With r²SCAN+rVV10, we obtain for Si(100) 2×1 with both atoms of every dimer bearing one H, and Cl in place of 5.1 H per nm² (surface area of 1.18 nm² per cell) (remark: from a provisional projection) a mean ICOHP of the intact back bonds to Si before the modification (surface Si bonded to 1 Cl of the added atoms) of -5.35 eV and a mean ICOHP of the intact back bonds to Si after the modification (surface Si bonded to 1 Cl of the added atoms) of -5.30 eV.